Calculations on monoclinic hafnium titanium nitride (HfTi₄N₄) in No. 12 with r2SCAN, with independent particles yield a film's extinction coefficient k at 365 nm of 2.04 and a film's refractive index n at 365 nm of 1.30.

Calculations on a (101̄1)-oriented surface of trigonal copper manganese oxide (CuMn₂O₆) in No. 162 with r2SCAN yield a surface energy of 0.69 J/m².

Calculations on tetragonal SrGeN in No. 129 with r2SCAN yield a formation energy of -0.68 eV per atom.

With rev-vdW-DF2, we obtain for rhombohedral actinium iridium iodide (AcIrI) in No. 166 a net magnetic moment of 0.00 μB per atom.